DFT results

PBEsol gives intergranular diffusion of Ni along the Σ5 (210)[001] symmetrical tilt boundary in fcc Al (remark: the same calculation in r2SCAN missed its lab check) a migration barrier of the pair of substitutional Ni and a vacancy on Al sites (along [001]) of 0.89 eV, a migration barrier of the pair of substitutional Ni and a vacancy on Al sites (along [1-20]) of 1.02 eV, a migration barrier of the Ni interstitial or interstitialcy (along [001]) of 1.07 eV and a migration barrier of the Ni interstitial or interstitialcy (along [1-20]) of 1.15 eV.